Calculated properties

With r2SCAN, against HSE06's band edges, we obtain for Si on As's site in BeZnSi2As4 in I-4 an EA − EV of 0.16 eV and an energy separation between the deepest defect level and the nearest band edge of 0.16 eV.

With r2SCAN, we obtain for Y5S6 in C2/m a G of 50 GPa and a Young's modulus E of 123 GPa.